{"compound": "zinc-blende BeO", "method": "DFT (PBE)", "static relative permittivity": 7, "experiment": "BeO (wurtzite, P63mc): static permittivity = 6.5 (293 K, at 1 MHz)"}
{"compound": "trigonal CaMg2As2", "space_group": "P-3m1", "method": "DFT (PBE)", "static relative permittivity": 16}
{"compound": "β-Si3N4", "space_group": "P63/m", "system": "+2.25% biaxial strain in the (11-20) plane", "method": "DFT (PBEsol)", "static relative permittivity": 8, "experiment": "unstrained Si3N4 (β, P63/m): static permittivity = 7.9 (ceramic, 298 K)"}
{"compound": "LiH", "space_group": "Fm-3m", "system": "-1.6% uniaxial strain along [111]", "method": "DFT (PBEsol)", "static relative permittivity": 14, "experiment": "unstrained LiH (Fm-3m): static permittivity = 12.9 (table mostly at 300 K)"}
{"compound": "wurtzite MgO", "space_group": "P6_3mc", "system": "+3% equibiaxial strain in (11-20), other strain components zero", "method": "DFT (PBEsol)", "static relative permittivity": 7, "experiment": "unstrained MgO (periclase, Fm-3m): static permittivity = 9.8"}
{"compound": "Ba2SnTiO6", "space_group": "Fm-3m", "method": "DFT (PBEsol)", "static relative permittivity": 31}
{"compound": "rhombohedral LiAgCl2", "space_group": "R3m", "method": "DFT (PBEsol)", "static relative permittivity": 6}
{"compound": "zinc-blende AlAs", "system": "-4.5% equibiaxial strain in (110), other strain components zero", "method": "DFT (PBEsol)", "static relative permittivity": 11, "experiment": "unstrained AlAs (zincblende, F-43m): static permittivity = 10.1 (298 K)"}
{"compound": "YNbO4", "space_group": "P2/c", "system": "-1% biaxial strain in the (010) plane", "method": "DFT (PBEsol)", "static relative permittivity": 17}
{"compound": "rhombohedral Al2O3", "space_group": "R-3", "system": "+2% uniaxial strain parallel to [0001]", "method": "DFT (PBEsol)", "static relative permittivity": 9, "experiment": "unstrained Al2O3 (phase not stated): static permittivity = 10 (ceramic, 298 K)"}
{"compound": "Ba2ZrTiO6", "space_group": "P4mm", "method": "DFT (PBEsol)", "static relative permittivity": 55}
{"compound": "scrutinyite-type SnO2", "method": "DFT-LDA", "static relative permittivity": 12, "experiment": "SnO2 (P42/mnm): static permittivity = 9 (ceramic)"}